Calculated properties

LiIrS2 in R-3m by r2SCAN meta-GGA → enthalpy of formation -0.84 eV/atom
trigonal In6P2As3Sb in P3m1 by DFT (PBEsol) → enthalpy of formation -0.15 eV/atom